Calculated properties

* InSiTe3 (space group P-31m), Co substituting for Te, 1 in 18: hybrid DFT (HSE06) calculated widest gap near the Fermi level 0.336 eV, calculated gap between filled and empty levels 0.336 eV, net spin moment of the cell 1 μB, largest spin moment on one atom 1.806 μB
* Sc3In2GaN6 (space group P-3m1), neutral O interstitial, 36 atoms per supercell: DFT-PBEsol calculated widest gap near the Fermi level 0.373 eV, calculated gap between filled and empty levels 0.373 eV
* Li5CuO4 (space group C2/m): HISS (remark: doubtful) calculated widest gap near the Fermi level 3.356 eV
* Sc3In2AlN6 (space group P2/m), neutral In vacancy, 24-atom cell: hybrid DFT (HSE06) (remark: doubtful: the moment doesn't fit the electron count, so bands are partly filled on this k-mesh) calculated widest gap near the Fermi level 0.943 eV, calculated gap between filled and empty levels 0.000 eV, net spin moment of the cell 2.75 μB, largest spin moment on one atom 0.409 μB